Computed values

With r2SCAN meta-GGA, we obtain for H interstitial near the Ge(001) interface with Al₂O₃ (7.0 Å into the Ge from interface 2 (lower Ge(001) face against Al₂O₃), q=+1 bonding 2 Ge, q=-1 bonding 1 Ge) (remark: one site in one model; the same calculation in HSE06 missed its lab check) an E(+1/-1) − EV, with EV of Ge of 0.15 eV.
With HISS, we obtain for O interstitial near the Ge(001) interface with HfO₂ (5.9 Å into the amorphous HfO2 from interface 1, the upper (001) face of Ge against HfO2, bonded to 3 Hf + 1 O at charge 0, bonded to 3 Hf at charge -2) (remark: one site in one model; one charge is only metastable; the same calculation in HSE06 missed its lab check) an E(0/-1) − EV, with EV of Ge of 1.06 eV.
Calculations on a Ge vacancy near the interface of GeO2 on Ge(001) (0.1 Å into the amorphous GeO2 from interface 2, at a site bonded to 1 Ge + 3 O) with HISS (remark: one site in one model; one charge is only metastable; includes a wider rearrangement of the stack; the carrier is trapped on other atoms nearby; not converged with the cell's size; the same calculation in HSE06 missed its lab check) yield an E(+2/+1) − EV, with EV of Ge of -0.26 eV and an E(+1/0) − EV, with EV of Ge of -0.76 eV.